Task: estimate the DFT-PBEsol result for the Ir$_{5}$MoTi$_{4}$ (101) surface (P4/mmm) (slab thickness = 8.5 Å).
Answer: E$_{vac}$ − E$_{F}$ 4.07 eV

Task: estimate the r2SCAN+D3(BJ) result for a Si$_{\mathrm{Ga}}$ center (site 2 of 3) in ordered Ga$_{1.5}$Al$_{1.5}$BP$_{4}$ (R3m) (16.7% Si doping) (remark: doubtful: the cell isn't fully relaxed).
Answer: total spin moment m$_{s}$ of the cell 0.181 Bohr magnetons and maximum site-projected spin moment 0.034 Bohr magnetons

Q: What does DFT-PBEsol give for the SnPd$_{2}$Y (10-10) surface (P6$_{3}$/mmc) (slab thickness = 11.8 Å)?
A: The density of states N(E) averaged over approximately E$_{F}$ ± 0.2 eV is 0.490 states/eV per atom.

Q: What does MACE-MPA-0 (machine-learned potential) give for a Br$_{\mathrm{O}}$ center in IrScBa$_{2}$O$_{6}$ (Fm-3m) (site fraction 1/18)?
A: The ΔE$_{sub}$ is 3.45 eV.

Q: What does DFT-PBEsol give for an O$_{\mathrm{i}}$[0] center in Sc$_{2}$LaO$_{4}$ (Fd-3m) (vs. pure elements, 56 atoms/cell) (remark: doubtful: this method may have relaxed the cell to another structure than the given one)?
A: The E$_{form}$ is -5.34 eV.

Task: estimate the hybrid DFT (HSE06) result for a (100)-oriented film of WTa$_{4}$ (film thickness ~7 Å, {210}-oriented with respect to the parent cubic axes).
Answer: density of states N(E) averaged over approximately E$_{F}$ ± 0.2 eV 0.651 states/eV per atom

Q: What does HISS give for a V$_{\mathrm{In}}$[0] center (next to 4 S) in In$_{5}$AgS$_{4}$Se$_{4}$ (P-42m) (periodic cell with 28 atoms)?
A: The calculated energy of the lowest unoccupied state relative to the highest occupied state is 0.000 eV.

Task: estimate the r2SCAN+SOC result for the RuVNb$_{4}$ (101) surface (P4/mmm) (slab thickness = 9.0 Å).
Answer: E$_{surf}$ 2.71 J m-2

Q: What does DFT (r2SCAN) give for ordered Sn$_{2.5}$Si$_{0.5}$N$_{4}$ (R-3m)?
A: The hole conductivity effective mass (directional harmonic mean) is 0.803 m_0 and the energy relative to the composition-weighted average of Si$_{3}$N$_{4}$ and Sn$_{3}$N$_{4}$ in their Fd-3m forms is 94.54 meV per atom.

Task: estimate the hybrid DFT (HSE06) result for the Pt$_{3}$Mg$_{4}$ (0001) surface (R-3m) (slab thickness = 21.2 Å).
Answer: E$_{vac}$ − E$_{F}$ 3.33 eV

Task: estimate the DFT-PBEsol result for Sn$_{2}$Sc$_{6}$N (Fm-3m).
Answer: density of states N(E) averaged over approximately E$_{F}$ ± 0.2 eV 1.043 states/eV per atom, Voigt–Reuss–Hill shear modulus 44.53 GPa, polycrystalline Young's modulus (Hill) 114.1 GPa, elastic stiffness c11 126.0 GPa, elastic stiffness c12 67.50 GPa and elastic stiffness c44 58.99 GPa

Task: estimate the HISS result for the (101) surface of Fe8Si (I4/mmm) (12.5 Å film).
Answer: calculated band gap 0.00 eV

Q: What does optB88-vdW give for a 2D slab of GeSSe (Pmm2) (number of layers: 3)?
A: The density of states N(E) averaged over approximately E$_{F}$ ± 0.2 eV is 0.124 states/eV per atom.

Task: estimate the DFT (r2SCAN) result for a V$_{\mathrm{Te}}$[0] center (site 2 of 3) in Zn$_{5}$MgS$_{3}$Te$_{3}$ (P3m1) (vs. pure elements, 36 atoms/cell).
Answer: E$_{form}$ 3.01 eV

Task: estimate the DFT (LDA) result for Ni$_{4}$LaCaGe$_{2}$ (P-6m2).
Answer: density of states N(E) averaged over approximately E$_{F}$ ± 0.2 eV 0.639 states/eV per atom

Task: estimate the r2SCAN+D3(BJ) result for CuSbS (Pnma).
Answer: calculated band gap 0.00 eV